First-principles data

[r²SCAN+rVV10 with HSE06 band edges] Cu2Te3Zr (space group C2/m), interstitial Cu, growth conditions most conducive to defect formation: defect formation enthalpy with the Fermi energy at midgap = 0.70 eV
[r²SCAN+U] Mg3NiO4 (space group Pm-3m): energy above the hull (EAH) = 0.0 meV atom⁻¹, density ρ = 4.38 g/cc
[PBE0] cubic CaF2, Y-Na pair (Y_Ca–Na_Ca) (remark: the host may rearrange around Na_Ca–Y_Ca(-2); the host may rearrange around Y_Ca(-1)): complex binding energy (energy released on pairing) for Na_Ca′ + Y_Ca′ ⇌ (Na_Ca–Y_Ca)′′ = -0.30 eV
[DFT-r2SCAN] Ba3Ga3N5 (space group C2/c), (100) slab, Ba termination above Ba and 2 N, from the bulk band edges: E_vac − E_VBM = 2.1 eV